Computed values

At the r2SCAN (on a learned potential's structures, which DFT didn't relax again where its forces were small, with any size correction from that potential's own relaxations) level, BaWO4 (P21/c) (remark: here with no correction for the supercell's size) shows a migration barrier for interstitial Cu along the easiest path of 0.67 eV.